crystal	symmetry	case	method	result
Mn4N3	P21	-	DFT (r2SCAN)	maximum local magnetic moment 3.51 Bohr magnetons; saturation magnetic polarisation Js 0.00 T; Fermi-level spin polarization magnitude 0.00 %; energetic preference for ferromagnetism over the lowest-lying alternative ordering -302 meV per magnetic atom
V8WGe (121) surface	I4_1/a, tetragonal	-	DFT (r2SCAN)	E_vac − EF 4.32 eV
GaNbMoO7	R3	-	r²SCAN+rVV10	volume 18.1 Å³/atom
Zr4AlSb5	P2_1, monoclinic	-	r²SCAN+rVV10	heat of formation -0.64 eV per atom
Pt2MoO7	P21/c	-	hybrid DFT (HSE06)	theoretical direct gap Eg^dir 1.89 eV
VNiGe (112) surface	Pnma, orthorhombic	spin polarisation off	DFT (PBEsol)	E_vac − EF 4.80 eV
TcMn4Os5	P4/mmm, tetragonal	-	DFT (PBEsol)	magnetic moment 0.00 μB per atom
Mn3IrB	P4/mmm	-	a learned potential, on a structure that the potential relaxed and DFT didn't	MLIP-relaxed volume (no DFT relaxation) 13.38 Å³/atom; E_f (MLIP energy and geometry, not DFT-relaxed) -0.041 eV per atom; MLIP energy above competing phases (MLIP-relaxed structure, no DFT relaxation) 267 meV atom⁻¹
LaMg3InAs4	P3m1, trigonal	-	r²SCAN+rVV10	volume 25.9 Å³/atom
Rb2Sn2O3	R-3m	-	DFT (r2SCAN)	D_calc 4.65 g/cm3; E_compound − E_competing phases -62 meV atom⁻¹; E_coh 3.93 eV per atom
AlSnTaO6	P2_12_12, orthorhombic	-	r²SCAN+rVV10	D_calc 7.37 g/cm3; E_compound − E_competing phases 35 meV atom⁻¹; E_coh 6.42 eV per atom
WMn2B4	Immm, orthorhombic	-	DFT (r2SCAN)	magnetic moment 0.60 μB per atom